Simulation summary

GeSiO4 in P21; DFT-PBEsol; theoretical energy band gap 3.95 eV
TlAlSeTe in R3m; PBE+D3(BJ); theoretical energy band gap 0.00 eV